Simulation summary

Formula & System & Theory & Remark & Residual outward E_trans of escaped SiO3 (est., E_recoil = 27.13 eV) [eV] \\
\hline
initially bare β-Si3N4(10-10), then modified (2 N replaced by 3 O: 3.0 per nm²) & recoil ejection of SiO3 from the surface, kick along the outward normal to the group SiO3 as a whole with ligands that it shared with its neighbours, which has 1 Si-N and 3 O-Si bonds to the surface and whose Si lies 1.04 Å below the highest atom, 1.32 nm² cell at 0 K & r2SCAN molecular dynamics & not checked against measurements & 2.61 \\